DFT results

Formula, Space group, System, Functional, Result
GeSiO4, C2221, "(110) surface, 5.1 Å film", HSE06@PBE, VBM depth below vacuum 9.83 eV
cubic ruthenium ditelluride, -, "(001)-oriented surface, 12.8 Å slab", PBEsol, VBM depth below vacuum 4.88 eV
L12 Co3Ta, -, "(111)-oriented surface, 10.4 Å slab", PBEsol, electronic DOS in a window of about ±0.2 eV centered on the Fermi energy 1.406 states/eV per atom
MoCrAl intermetallic, "I4mm, tetragonal", -, SevenNet-l3i5 (machine-learned potential), "C44 74.94 GPa; Poisson's ratio (Hill) 0.347; polycrystalline longitudinal elastic wave velocity v_l 5.979 km/s; speed of sound (shear waves, polycrystal) 2.890 km/s; Debye temperature derived from elastic moduli 401.7 K"
Ge5SSeTe3, Cm, "(010) surface, 8.2 Å film", SevenNet-l3i5 (machine-learned potential), surface energy per unit area 0.23 J m⁻²
yttrium monoaluminate, "R-3c, rhombohedral", "(11-20)-oriented surface, 5.3 Å slab", r2SCAN, E_vac − E_CBM 1.96 eV
ordered Ta0.5Nb0.5N, "P-6m2, hexagonal", "(11-20)-oriented surface, 8.9 Å slab", PBEsol, surface energy per unit area 2.87 J m⁻²
SnMoS4 (tin molybdenum sulfide), "P-6m2, hexagonal", "V_Mo[0] center, (0001) biaxial strain ε = +2.4%, 24-atom cell, relative to the pure elements", rev-vdW-DF2, E_form 5.39 eV
InGa2P3 (indium gallium phosphide), "Imm2, orthorhombic", -, PBE, calculated band-gap energy 1.35 eV
PtNiO4 (platinum nickel oxide), "C2/m, monoclinic", -, PBE+D3(BJ), mean atomic volume 11.2 Å³ per atom
Si6C5Ge, "P1, triclinic", "Bi_Ge center, 1 out of 4", PBEsol, lattice parameter a 3.118 Å; b-axis lattice constant 6.543 Å; c 7.304 Å; mean dopant–neighbour distance over the 4 closest atoms 2.489 Å; ΔV_atom/V_atom 1.298 %
HfTaN2, P-6m2, -, PET-OMat-S (machine-learned potential), mean atomic volume 11.1 Å³ per atom